Simulation summary

Task: estimate the r2SCAN meta-GGA result for Hf2VCN2 (Imm2, #44) (-4.5% (010) biaxial strain) (remark: not the ground state; doubtful).
Answer: calculated bandgap energy 0.0 eV